Computed values

crystal	case	theory	remark	result
hydroxylated (-111) surface of monoclinic HfO2 with terminal and bridging OH coverages of 2.3 and 2.3 nm⁻², respectively	reaction O-H* + MoCl5 → O-MoCl4* + HCl at a full inhibitor layer of (dimethylamino)trimethylsilane (bound by SiMe3(NMe2) + H* → SiC3H9* + C2H7N; 3.1 per nm²), less one molecule per cell,, in-plane cell area 1.31 nm²	HSE06-D3(BJ)//r²SCAN+rVV10	not checked against measurements; from a constrained structure, not a true saddle; the reference layer relaxed to a lower form	TS energy relative to separated reactants -1.12 eV; activation energy from the adsorbed state 0.54 eV; ΔETS, inhibited minus uninhibited surface, each at its best site 1.10 eV
bare TiN(100) slab	reaction Ru(tmm)(CO)3 → Ru(tmm)(CO)2* + CO* (Ru(tmm)(CO)3 = tricarbonyl(trimethylenemethane)ruthenium) at a full inhibitor layer of benzoic acid (bound by PhCOOH → C7H5O2* + ½ H2; 5.6 per nm²), less one molecule per cell,, in-plane cell area 1.78 nm²	rev-vdW-DF2//r²SCAN+rVV10	not checked against measurements; from a constrained structure, not a true saddle; other bonds change too	TS energy relative to separated reactants 4.07 eV; activation energy from the adsorbed state 4.39 eV; ΔETS, inhibited minus uninhibited surface, each at its best site 4.36 eV
bare Cu(111) slab	reaction AlH3(NMe3) → AlH3* + NMe3* (AlH3(NMe3) = trihydrido(trimethylamine)aluminium) at a full inhibitor layer of butanethiol (bound by BuSH → C4H9S* + ½ H2; 6.1 per nm²), less one molecule per cell,, in-plane cell area 1.48 nm²	optB88-vdW//r²SCAN+rVV10	not checked against measurements; a higher saddle may lie on the way; the top may be a constrained point on the way into the layer	TS energy relative to separated reactants -0.30 eV; ΔETS, inhibited minus uninhibited surface, each at its best site 0.44 eV
bare W(110) slab	reaction [C4H10O3P]H* + MoF6 → [C4H10O3P]MoF5* + HF at a full inhibitor layer of butylphosphonic acid (bound by BuPO3H2 → PC4H10O3* + ½ H2; 5.4 per nm²), in-plane cell area 1.48 nm²	optB88-vdW//r²SCAN+rVV10	not checked against measurements; an unconfirmed saddle; its electronic state is in doubt	TS energy relative to separated reactants -0.80 eV
bare Ru(10-10) slab	reaction Ru(EtCp)2 → C14H17Ru* + H* (by C-H scission; Ru(EtCp)2 = bis(ethylcyclopentadienyl)ruthenium) at a full inhibitor layer of (dimethylamino)trimethylsilane (bound by SiMe3(NMe2) → SiC5H14N* + ½ H2; 2.2 per nm²), in-plane cell area 0.92 nm²	r²SCAN+rVV10	not checked against measurements; r2SCAN+rVV10's magnetism here may be an artefact	TS energy relative to separated reactants -0.28 eV; ΔETS, inhibited minus uninhibited surface, each at its best site 3.21 eV; energy of the adsorbed products relative to the separated reactants -0.99 eV
amorphous Al2O3 with no terminating surface groups	reaction Ru(tmm)(CO)3 → RuC7H6O3* (in which its C bonds to the surface's O; Ru(tmm)(CO)3 = tricarbonyl(trimethylenemethane)ruthenium), in-plane cell area 1.11 nm²	ωB97M-V//r²SCAN+rVV10	r2SCAN+rVV10 missed its lab check on barriers; one patch of a glass that a learned potential made	TS energy relative to separated reactants -0.68 eV
bare Mo(110) slab	reaction MoO2Cl2 → MoO2Cl2* (between the inhibitors) at a full inhibitor layer of butanethiol (bound by BuSH → C4H9S* + ½ H2; 5.9 per nm²), less one molecule per cell,, in-plane cell area 1.54 nm²	optB88-vdW//r²SCAN+rVV10	not checked against measurements; the top may be a constrained point on the way into the layer	TS energy relative to separated reactants -0.64 eV
amorphous SiO2 with 4.1 OH/nm²	reaction O-H* + HfCl4 → O-HfCl3* + HCl at a full inhibitor layer of (tert-butyl)(dimethylamino)dimethylsilane (bound by SiMe2(tBu)(NMe2) + H* → SiC6H15* + C2H7N; 2.1 per nm²), less one molecule per cell,, in-plane cell area 1.45 nm²	HSE06-D3(BJ)//r²SCAN+rVV10	not checked against measurements; one patch of a glass that a learned potential made; the slab has a lower form	TS energy relative to separated reactants -0.67 eV; activation energy from the adsorbed state 0.59 eV; ΔETS, inhibited minus uninhibited surface, each at its best site 0.06 eV; energy of the adsorbed products relative to the separated reactants -0.83 eV; reaction energy from the separated reactants to the separated products -0.58 eV
wurtzite CoO(0001) with 5.7 bridging OH per nm² (a model of native cobalt oxide)	reaction O-H* + Hf(NO3)4 → O-Hf(NO3)3* + HNO3, in-plane cell area 1.40 nm²	r²SCAN+rVV10	this method missed its lab check on barriers; a lower path may exist	TS energy relative to separated reactants -1.62 eV
a-Si3N4 surface bearing 4.3 NH2 groups and 4.3 NH groups per nm²	reaction N-[C6H12BO2]* + Ru(EtCp)2 → N-Ru(EtCp)* + [C6H12BO2]EtCp (Ru(EtCp)2 = bis(ethylcyclopentadienyl)ruthenium) at a full inhibitor layer of pinacolborane (bound by HBpin + H* → BC6H12O2* + H2; 1.7 per nm²), in-plane cell area 1.16 nm²	optB88-vdW//r²SCAN+rVV10	not checked against measurements; from a constrained structure, not a true saddle; its edge-sharing tetrahedra may be unusually reactive; one patch of a glass that a learned potential made; the slab has a lower form	TS energy relative to separated reactants 5.11 eV; activation energy from the adsorbed state 6.10 eV